Calculated properties

According to HSE06, O_C-O_C in 4H-SiC (4H polytype, charge -1, spin 1/2, on the hexagonal site of C and the hexagonal site of C, about C1 symmetry, nucleus: Si with 1 O at 1.67 Å, 2 C at 1.87 to 1.88 Å and 1 Si at 2.35 Å, 2.92 Å from the atom with the most spin) (remark: the isotropic part lacks core polarization) has an isotropic ²⁹Si hyperfine coupling a of -33.8 MHz and an axial ²⁹Si hyperfine coupling b (A∥ = a + 2b) of -5.25 MHz. At the HSE06 level, H_i-V_Y in cubic Y2O3 (lowest-energy configuration for each charge state) (remark: not checked against measurements) shows a relaxation volume (charge -2, Fermi level at the valence band top) of 7.4 Å³, a relaxation volume (charge -2, Fermi level at the conduction band bottom) of -1.9 Å³, a slope of the formation energy with tensile biaxial strain in the (001) plane (charge -2, Fermi level at the valence band top, minimum over orientations) of -105 meV/%, a slope of the formation energy with tensile biaxial strain in the (001) plane (charge -2, Fermi level at the valence band top, maximum over orientations) of -38 meV/%, a slope of the formation energy with tensile strain under uniaxial stress along [110] (charge -2, Fermi level at the valence band top, minimum over orientations) of -52 meV/% and a slope of the formation energy with tensile strain under uniaxial stress along [110] (charge -2, Fermi level at the valence band top, maximum over orientations) of 21 meV/%. At the r2SCAN+rVV10 level, the reaction Br(g) → Br(surface) on clean Mo(110) surface after uptake of 3.6 Br atoms/nm² (lateral cell area of 0.84 nm²) (remark: this method missed its lab check) shows a mean reaction energy (from zero up to this coverage) of -4.26 eV. According to rev-vdW-DF2//r2SCAN+rVV10, the removal of one surface atom as AlCl3(g) on clean Al(110) surface after uptake of 6.7 Cl atoms/nm² (lateral cell area of 0.90 nm²) (remark: not checked against measurements; an upper bound) has a removal energy (at the easiest site found, with any ligands taken from the surface) of 1.45 eV. At the r2SCAN on HSE06 geometries level, H_i-V_Zn in O1 Zn1 (charge 0, spin 1/2, about C1 symmetry, nucleus: Zn with 4 O at 1.94 to 2.00 Å, 2.0 Å from the atom with the most spin, the higher in isotropic coupling's size of 2 such) (remark: the isotropic part lacks core polarization) shows an isotropic ⁶⁷Zn hyperfine coupling a of -18.9 MHz and an axial ⁶⁷Zn hyperfine coupling b (A∥ = a + 2b) of -2.29 MHz. According to optB88-vdW//rev-vdW-DF2, Al(CH3)ClI_ad → Al(CH3)I_ad + Cl_ad on Al-terminated γ-TiAl (110) (remark: the same calculation in rev-vdW-DF2 missed its lab check) has an activation barrier from the adsorbed reactant of 0.20 eV and an energy of the transition state relative to the gas-phase reactant of -1.62 eV. According to DD-RSH-CAM, the F_N defect in cubic BN has a zero phonon line (hole capture at charge +1) of 4.36 eV, a relaxation energy (hole capture at charge +1) of 0.42 eV, a mean phonon energy (hole capture at charge +1) of 116 meV, a lower bound on the Huang Rhys factor (hole capture at charge +1) of 3.6, a classical barrier to nonradiative capture (hole capture at charge +1) of 9.21 eV and an emission peak if radiative (hole capture at charge +1) of 3.94 eV. At the transition-state theory on HSE06-D3(BJ)//r2SCAN+rVV10 level, tricarbonyl(trimethylenemethane)ruthenium adsorbed on a full inhibitor layer of ethanol (bound by EtOH + OH* → C2H5O* + H2O; 4.1 per nm²), less one molecule per cell, on amorphous TiO2 with 4.1 OH/nm² (1.46 nm² supercell, gas pressure 10 Pa) (remark: not checked against measurements; one patch of a glass that a learned potential made; with estimated vibrations) shows a log10 of the equilibrium fractional coverage by the intact molecule, ignoring reactions (250 °C) of -7.3. At the r2SCAN-D4//ωB97X-D3(BJ) level, gaseous AlCl2(OCH2CF3) (name: dichloro(2,2,2-trifluoroethoxo)aluminium) (remark: not checked against measurements) shows a vertical ionization energy of 10.39 eV, an adiabatic ionization energy of 10.12 eV, an adiabatic electron affinity of 1.28 eV and an anion vertical detachment energy of 2.98 eV. According to r2SCAN+rVV10, tetragonal P42/nmc HfO2 with Sc substituting 6.25% of the cation sites and F substituting 3.12% of the anion sites (stress-free, Hf30Sc2O62F2 SQS supercell, one configuration) (remark: not checked against measurements) has a shortest edge of the pseudocubic cell of 5.052 Å, a middle edge of the pseudocubic cell of 5.055 Å and a longest edge of the pseudocubic cell of 5.181 Å. At the r2SCAN-D4//ωB97X-D3(BJ) level, the protonolysis reaction AlF3(g) + HI(g) → AlF2I(g) + HF(g) (remark: the same calculation in ωB97M-V missed its lab check on activation energies; the saddle lies below the separated products) shows an activation enthalpy at 298 K (from separated reactants, singlet path) of -24.3 kJ/mol. At the HISS level, H_i in the interfacial region of Si3N4 on Si(001) (amorphous Si3N4 layer, 4.3 Å away from interface 2, bonded to 1 nitrogen when the charge is +1 and to 1 silicon when it is -1) (remark: one site in one model; shallow levels aren't counted) shows a stable charge with the Fermi level at the VBM of Si of 1 e and a stable charge with the Fermi level at the CBM of Si of -1 e.